DFT results

Q: What does GGA-PBE give for a (001)-oriented cubic SnOS surface (P2₁3, #198) (film thickness 8.6 Å)?
A: The computed E_g is 0.73 eV.

Task: estimate the GGA-PBEsol result for substitutional Mg on the Bi site (Mg_Bi) (site 2 of 2) in a sheet of Bi₂InSbS₂Te₄ (1 out of 4) (remark: doubtful).
Answer: vacuum work function 5.51 eV

Task: estimate the GGA-PBE result for a (101̄0)-oriented NiAs-type CrTe surface (film thickness 10.7 Å).
Answer: DOS near E_F (about ±0.2 eV) 0.457 states/eV per atom, spin polarization near E_F 59.17 % and largest atomic spin magnetic moment 3.468 Bohr magnetons

Q: What does PBE+D4 give for a (110)-oriented rock-salt LiH surface (film thickness 4.2 Å)?
A: The electron affinity (EA) is 1.22 eV.

Q: What does GGA-PBEsol give for As substituting for Sb in rhombohedral Sb (R-3m) (1.85% As) (remark: doubtful: the k-mesh, or the interpolation on it, may be too coarse)?
A: The DOS near E_F (about ±0.4 eV) is 0.196 states/eV per atom.

Task: estimate the PBE0@PBE result for a (112̄0)-oriented rhombohedral AlBAs₂ surface (R3m, #160) (film thickness 5.5 Å).
Answer: ionization potential 5.01 eV

Q: What does GGA-PBEsol give for a (100)-oriented tetragonal SrAl₄ surface (I4/mmm, #139) (film thickness 13.2 Å)?
A: The computed E_g is 0.00 eV.

Q: What does TPSS give for triclinic Cs₂Li₂SiO₄ (P1̄, #2)?
A: The computed E_g is 4.06 eV.